Computed values

Within DFT-r2SCAN, B2 CoFe (Pm-3m) is found to have a near-E_F spin polarization of -44.81 % and a max. atomic spin moment m_s of 3.024 μ_B. As measured, it has an ordered moment of 2.9 μB (for Fe, ordered alloy, neutron diffraction and magnetometer).